Calculated properties

Crystal	Case	Method	Remark	E_ads (negative if bound) [eV]	Change in E_ads with respect to the pristine surface (positive = less strongly bound) [eV]
MoO₂Cl₂ on Al-precovered Mo(110) (14.3 Al/nm²)	A = 1.12 nm²	rev-vdW-DF2	this method missed its lab check on clean surfaces; it may split as it lands	-3.56	1.43